Calculated properties

According to HSE, an N vacancy near the interface of amorphous Al2O3 on amorphous Si3N4 (4.1 Å into the amorphous Si3N4 from interface 2, at a site bonded to 2 Si) (remark: one site in one model; this method missed its lab check) has an E(0/-1) − E_V, with E_V of amorphous Al2O3 of 5.11 eV and a trap depth below the conduction band of amorphous Al2O3, 0/-1 transition of 0.33 eV.
According to HSE, N replacing O near the interface between an Al2O3 overlayer and Al0.25Ga0.75N(0001) (1.0 Å into the amorphous Al2O3 from interface 1, the Ga face, (0001), of Al0.25Ga0.75N against Al2O3, at a site bonded to 2 Al + 1 Ga) (remark: one site in one model; the glass itself may hold the carrier; a nearby site is lower; a lower state of another sort isn't counted; includes a wider rearrangement of the stack; not converged with the cell's size; this method missed its lab check) has an E(+3/+2) − E_V, with E_V of amorphous Al2O3 of 0.97 eV and a trap depth below the conduction band of amorphous Al2O3, +3/+2 transition of 4.47 eV.
According to TASK, interstitial O near the a-Al2O3/a-SiO2 interface (2.0 Å into the amorphous Al2O3 from interface 1, bonded to 3 Al at charge +2, bonded to 4 Al at charge -2) (remark: one site in one model; one charge is only metastable; the glass itself may hold the carrier; includes a wider rearrangement of the stack; not converged with the cell's size; an unsure charge correction; the same calculation in HSE06 missed its lab check) has an E(-1/-2) − E_V, with E_V of amorphous Al2O3 of -0.48 eV.